Compound & Symmetry & System & Theory & Remark & Result & experimental value \\
\hline
Fe2Si8As3P5 & P1 & - & HLE16 & - & median energy of the optical transitions 3.635 eV & - \\
CuIn2AsS2(100) & I-4m2 & 4.1 Å film & HSE06 & - & electron affinity 3.91 eV & - \\
Zr3Ti2NbNi9 & Cm & - & HSE06 & - & calculated band gap 0.00 eV & - \\
Ga7AlTe4Se4 & P3m1 & - & r2SCAN+D3(BJ) & - & lattice constant a 3.921 Å; lattice constant c 33.09 Å & - \\
MgNi4P2(10-11) & R-3m & 9.7 Å film & HSE12 & - & density of states within about 0.2 eV of the Fermi level 0.332 states/eV per atom & - \\
Cs2Ga3 & Fmmm & neutral Ga vacancy (4-fold site), 30-atom cell & HSE06 & doubtful & net spin moment of the cell 0.255 μB; largest spin moment on one atom 0.037 μB & - \\
PbO & P4/nmm & - & B3PW91 & - & calculated band gap 2.58 eV & band gap 1.9 eV (tetragonal, indirect) \\
CrPS3Te & C2/m & sheet, 1 layer & HSE06 & doubtful: it includes the strain energy of another functional's geometry & energy of formation -0.49 eV/atom & - \\
Ge7Si4C3 & R3m & - & GFN1-xTB (tight binding) & - & density of states within about 0.4 eV of the Fermi level 0.139 states/eV per atom & - \\
Ni2Cu & I41/amd & - & r2SCAN & - & energy of formation 0.06 eV/atom & - \\
In2Ga2AlN5 & C2 & - & PET-OMat-S (machine-learned potential) & - & lowest optical phonon at the zone centre (negative if imaginary) 138.1 cm⁻¹ & - \\
MoVS3Se & Cm & - & rVV10 & - & density of states within about 0.4 eV of the Fermi level 0.579 states/eV per atom & - \\
Zr2PtPdAl2 & P-6m2 & Cu substituting for Pd, 1 in 6 & PBEsol & doubtful & substitution energy 1.21 eV & - \\
BaAs3(100) & P21/c & 12.9 Å film & r2SCAN & - & electron affinity 2.37 eV & - \\
MgIr4 & - & (110) film, about 13 Å thick ({210} on the underlying cubic axes) & MS-PBEl & - & density of states within about 0.2 eV of the Fermi level 0.806 states/eV per atom & - \\
Co2NiCu(11-20) & P3m1 & 4.9 Å film & r2SCAN & - & calculated band gap 0.00 eV & - \\